DFT results

Al4Mo3B2 (P2/c) by DFT-r2SCAN → volume 12.8 Å³/atom
Cu6BiCs4SbF22 (P1) by r2SCAN+U → bulk modulus 37 GPa
CrS (010) surface (P63/mmc) by DFT-r2SCAN → work function 5.14 eV
TaMn (I41/amd) by DFT-r2SCAN → volume 15.3 Å³/atom
Cu4SrO3 (P-1) by DFT-r2SCAN → density 5.85 g/cm³, energy above competing phases 55 meV/atom, cohesive energy 4.35 eV/atom
GaRhFeV (F-43m), double counting: fixed, bands: r2scan, kelvin: 600 by r2SCAN+DMFT at 600 K with a fixed double counting → magnetic ions' share of the states at the poorer edge of the gap by DMFT, taken as 0 if there is no gap or a wide band sets it 0.00 %
Sc2Se3 (Fddd) by r2SCAN+rVV10 → net moment 0.00 μB/atom
Bi2AlNd (P3) by r2SCAN+rVV10 → energy of formation -0.55 eV/atom